Calculated properties

* the Σ73 (11 -3 4)[11-2] symmetric tilt grain boundary in bcc Ta: DFT (r2SCAN) (remark: not checked against measurements) work of separation of the perfect crystal along the grain boundary planes 5.81 J/m²